- GaTeBr (space group Pnnm), carriers: electrons, per-atom: 0.05: PBEsol T$_c$ at 0.05 e/atom electron doping 12.6 K, anisotropic T$_c$ at a doping of 0.05 electrons per atom 12.9 K, electron-phonon coupling strength with 0.05 extra electrons per atom 2.09, ω$_{log}$ at an electron doping of 0.05 e/atom 6.0 meV